[r²SCAN+rVV10 shifted to the HSE06 gap] F3 Sb1 in Pnma: RI at 589 nm (along a) = 1.67, refractive index along the b axis at 589 nm = 1.76, index of refraction for c-polarized light (589 nm) = 1.76 [observed: F3 Sb1 (Ama2): refractive index 1.574 (at 589 nm, least principal value), refractive index 1.667 (at 589 nm, greatest principal value)]
[r²SCAN+U+rVV10 shifted to the HSE06 gap] Br8 Mn3 Pb1 in R-3m: index of refraction at 589 nm for light polarized perpendicular to the c-axis = 2.11, index of refraction for c-polarized light (589 nm) = 2.02
[r²SCAN+U shifted to the HSE06 gap] F6 Sn2 V1 in P-3m1: index of refraction at 589 nm for light polarized perpendicular to the c-axis = 1.94, index of refraction for c-polarized light (589 nm) = 1.76
[r²SCAN+rVV10 shifted to the HSE06 gap] K1 S1 Sb1 Se1 in C2: refractive index along the b axis at 589 nm = 2.49, RI at 589 nm (almost normal to the bc plane) = 2.79, principal index of refraction at λ = 589 nm with vibration direction 8° from c = 3.35
[r²SCAN shifted to the HSE06 gap] O6 S1 Zr1 in Pnma: RI at 589 nm (along a) = 1.72, refractive index along the b axis at 589 nm = 1.73, index of refraction for c-polarized light (589 nm) = 1.71
[r²SCAN+rVV10 shifted to the HSE06 gap] C13H9N2O3ReS in P-1: principal index of refraction at λ = 589 nm with vibration direction 32° from c = 1.91, refractive index at 589 nm in a direction 26° from the a axis = 2.11, refractive index at 589 nm in a direction 24° from the b axis = 2.26
[r²SCAN shifted to the HSE06 gap+SOC] Br1 Cl4 Li1 Pb2 in C2/m: principal index of refraction at λ = 589 nm with vibration direction 24° from c = 2.18, refractive index along the b axis at 589 nm = 2.41, refractive index at 589 nm in a direction 47° from the a axis = 2.43
[r²SCAN+U shifted to the HSE06 gap] I1 Na1 Ni2 O6 in R3: index of refraction at 589 nm for light polarized perpendicular to the c-axis = 1.99, index of refraction for c-polarized light (589 nm) = 1.98
[r²SCAN shifted to the HSE06 gap] Ca1 Hf1 Na2 S4 in P2/m: principal index of refraction at λ = 589 nm with vibration direction 41° from c = 2.29, refractive index at 589 nm in a direction 23° from the a axis = 2.50, refractive index along the b axis at 589 nm = 2.53
[r²SCAN+rVV10 shifted to the HSE06 gap] Cl6 Sn1 Ti1 in C2/m: refractive index at 589 nm in a direction 52° from the a axis = 3.30, refractive index along the b axis at 589 nm = 2.18, principal index of refraction at λ = 589 nm with vibration direction 36° from c = 2.62
[r²SCAN shifted to the HSE06 gap+SOC] At4 Na1 Sc1 in P2/m: refractive index along the b axis at 589 nm = 2.48, refractive index at 589 nm in a direction 40° from the a axis = 2.57, principal index of refraction at λ = 589 nm with vibration direction 41° from c = 2.82
[r²SCAN+U shifted to the HSE06 gap] Ca1 Co1 O7 P2 in P-1: refractive index at 589 nm in a direction 34° from the a axis = 1.69, refractive index at 589 nm in a direction 28° from the b axis = 1.70, principal index of refraction at λ = 589 nm with vibration direction 9° from c = 1.72
[r²SCAN shifted to the HSE06 gap] Rh5 Sb5 V4 in I-4: index of refraction at 589 nm for light polarized perpendicular to the c-axis = 5.54, index of refraction for c-polarized light (589 nm) = 5.89
[r²SCAN shifted to the HSE06 gap] Na3SiO3(OH)·H2O in P21/c: principal index of refraction at λ = 589 nm with vibration direction 32° from c = 1.51, refractive index along the b axis at 589 nm = 1.52, refractive index at 589 nm in a direction 17° from the a axis = 1.53
[r²SCAN+rVV10 shifted to the HSE06 gap] Cl4 F2 Ti1 Tl2 in C2/m: principal index of refraction at λ = 589 nm with vibration direction 43° from c = 2.01, refractive index along the b axis at 589 nm = 2.23, refractive index at 589 nm in a direction 33° from the a axis = 2.32
[r²SCAN shifted to the HSE06 gap] Eu1 F8 Na2 Sr1 in I-4m2: index of refraction at 589 nm for light polarized perpendicular to the c-axis = 1.35, index of refraction for c-polarized light (589 nm) = 1.44
[r²SCAN+rVV10 shifted to the HSE06 gap] Rb2 S6 Ta1 U1 in R-3m: index of refraction at 589 nm for light polarized perpendicular to the c-axis = 3.18, index of refraction for c-polarized light (589 nm) = 3.73
[r²SCAN shifted to the HSE06 gap] Ba3PbO4 in C2/m: refractive index along the b axis at 589 nm = 2.17, RI at 589 nm (along a) = 2.17, index of refraction for c-polarized light (589 nm) = 2.20
[r²SCAN shifted to the HSE06 gap] Bi1 Ca1 Cl1 O2 in P2_1/m: RI at 589 nm (almost normal to the bc plane) = 1.94, refractive index along the b axis at 589 nm = 2.03, principal index of refraction at λ = 589 nm with vibration direction 3° from c = 2.04
[r²SCAN+rVV10 shifted to the HSE06 gap] C7H6NNaO3S2 in P2_12_12_1: RI at 589 nm (along a) = 1.76, refractive index along the b axis at 589 nm = 2.03, index of refraction for c-polarized light (589 nm) = 1.91
[r²SCAN+U+rVV10 shifted to the HSE06 gap] I4 Li2 Mn1 in I-42m: index of refraction at 589 nm for light polarized perpendicular to the c-axis = 1.96, index of refraction for c-polarized light (589 nm) = 1.92
[r²SCAN+U shifted to the HSE06 gap] Ba1 Fe1 K2 O4 in I-4: index of refraction at 589 nm for light polarized perpendicular to the c-axis = 2.02, index of refraction for c-polarized light (589 nm) = 1.76
[r²SCAN+rVV10 shifted to the HSE06 gap] K4HI2Cl in P2/m: RI at 589 nm (along a) = 1.69, refractive index along the b axis at 589 nm = 1.70, refractive index along c* at a wavelength of 589 nm = 1.71
[r²SCAN+rVV10 shifted to the HSE06 gap] RbLiGa2Cl8 in R-3: index of refraction at 589 nm for light polarized perpendicular to the c-axis = 1.74, index of refraction for c-polarized light (589 nm) = 1.73